Lu24Cu7FeO48 in No. 2 / r²SCAN / shear modulus G 76 GPa / elastic modulus (E) 198 GPa
scandium pyrogermanate (Sc2Ge2O7) in No. 2, (100) face / r²SCAN (remark: with the H2O split) / E_ads(H2O) on a metal or metalloid ion -1.64 eV / E_ads(H2O) − E_ads(NH3) on a metal or metalloid ion -0.44 eV
Li4V5O10 in P-1 / r2SCAN+U / formation energy per atom -2.46 eV/atom
Hf4CoGa in P4/mcc / r²SCAN / volume per atom 18.8 Å^3/atom
Co8Ni3 in C2/m, double counting: fixed, kelvin: 300 / r2SCAN+DMFT at 300 K with a fixed double counting, paramagnetic / PM-state E_gap (DMFT) 0.0 eV / largest PM-state long-lived site magnetic moment along one axis calculated with DMFT 0.44 μ_B / largest instantaneous local magnetic moment along one axis from DMFT 1.55 μ_B
FeIr4 in No. 87, (121) face / RPBE / RPBE-calculated hydrogen adsorption energy ΔE_H* -0.423 eV / DFT-RPBE CO adsorption energy -1.85 eV / RPBE ΔΔE_ads (H − CO) 1.43 eV
AgCu2SbTe4 in No. 121, Se interstitial defect / r2SCAN+rVV10 / ΔV_rel(Se_i) 25.0 Å3 / Δμ_tot of the cell upon incorporation of a single Se atom 0.00 μ_B
Ni5B2 in No. 15, (111) face, nonmagnetic calculation / GGA-PBEsol / E_surf 2.63 J/m^2
Sc4ZrN5 in C2/m, (101) surface / r²SCAN / WF 2.35 eV
CdAlBO4 in No. 62 / r2SCAN+rVV10 / volume per atom 9.9 Å^3/atom
In2GeSe in No. 122 / the study of doping limits (r2SCAN, against HSE06's band edges) / depth of the n-type pinning level below the bottom of the conduction band -0.76 eV / p-type doping limit above the VBM 0.38 eV / larger of the doping-limit offsets EC − E_lim(n) and E_lim(p) − EV 0.38 eV
Ce2Sn5 in No. 65 / r2SCAN+rVV10 / crystal elongation from the Wulff construction 1.03 / Wulff shape flatness 1.019 / average surface energy γ_avg of the Wulff particle 0.90 J/m^2 / energy of formation of a 5 nm nanocrystal -0.444 eV/atom / sphericity of the equilibrium crystal shape 0.94